When rhombohedral ordered PbS0.2Te0.8(11-20) [No. 166] (film 6.7 angstroms in thickness) is calculated with rSCAN, the E_vac − E_VBM is 4.5 eV. We ran PBEsol+D3(BJ) on a sheet of Si2Te2I [P-1] (1 layer) and found that its E_vac − E_VBM is 4.6 eV. We ran r²SCAN+rVV10 on tetragonal NaCuC2(1 1 0) [No. 123] (film 15.8 angstroms in thickness) and found that its E_vac − E_VBM is 5.3 eV. When monoclinic InAl5As6(1 0 0) [No. 5] (film 6.1 angstroms in thickness) is calculated with r²SCAN, the E_vac − E_VBM is 5.6 eV. When the (100) surface of LuScO3 [Pnma] (8.4 Å film) is calculated with PBEsol, the E_vac − E_VBM is 5.8 eV. When tetragonal AgCd2GaSe4(1 0 0) [No. 121] (film 12.0 angstroms in thickness) is calculated with LDA, the E_vac − E_VBM is 5.9 eV. We ran HSE06 on orthorhombic Ca2CdO3(0 0 1) [No. 71] (film 10.0 angstroms in thickness) and found that its E_vac − E_VBM is 4.1 eV. We ran HSE06 on triclinic CdGe2O5(1 0 0) [No. 2] (film 9.7 angstroms in thickness) and found that its E_vac − E_VBM is 7.9 eV. When hexagonal Ca3InN3(0001) [No. 176] (film 5.0 angstroms in thickness) is calculated with r²SCAN, the E_vac − E_VBM is 4.1 eV. When rhombohedral Ga4N3P(11-20) [No. 160] (film 8.3 angstroms in thickness) is calculated with BEEF-vdW, the E_vac − E_VBM is 5.1 eV. We ran r²SCAN+D3(BJ) on a sheet of GaTe [R-3m] (1 layer) and found that its E_vac − E_VBM is 5.5 eV. In the lab, GaTe (C2/m) shows an ionisation energy of 4.95 eV. When tetragonal ordered In0.5Ga0.5As(1 0 0) [No. 115] (film 6.2 angstroms in thickness) is calculated with HSE06, the E_vac − E_VBM is 5.2 eV. When trigonal Mg2CdHgTe4(11-20) [No. 156] (film 9.2 angstroms in thickness) is calculated with r²SCAN, the E_vac − E_VBM is 5.7 eV. We ran r²SCAN on tetragonal Lu2MoO6(1 0 1) [No. 121] (film 15.4 angstroms in thickness) and found that its E_vac − E_VBM is 6.7 eV. When a sheet of PbI2 [P3m1] (2 layers) is calculated with HSE06, the E_vac − E_VBM is 6.8 eV. We ran rev-vdW-DF2 on an atomically thin sheet of monoclinic AsSeCl [No. 11] (2-layer) and found that its E_vac − E_VBM is 6.2 eV.